According to r2SCAN on HSE06 geometries, the platinum interstitial in diamond cubic elemental silicon (Fd3̄m, No. 227) (charge +1, spin 1/2, about C2h symmetry, nucleus: Si with 4 Si at 2.32 to 2.36 Å, 2.32 Å from the atom with the most spin, mean of 2 alike) (remark: probably depends on the cell's size) has a net spin on the atom (in its Voronoi cell) of 0.006 electrons.